V_P near the interface of Al2O3 with the In-terminated (001) face of InP, 7.9 Å into the InP from interface 2, the lower cation-terminated (001) face of InP against Al2O3, at a site bonded to 4 In | HSE (remark: one site in one model; a metastable level; this method missed its lab check) | vertical level above valence band of InP (charge +1 to 0): 1.57 eV | relaxation energy after the vertical transition (charge +1 to 0): 0.42 eV | vertical level above valence band of InP (charge 0 to +1): 0.73 eV | relaxation energy after the vertical transition (charge 0 to +1): 0.41 eV | mass-weighted displacement ΔQ between the charge states (+1/0): 7.3 amu^½ Å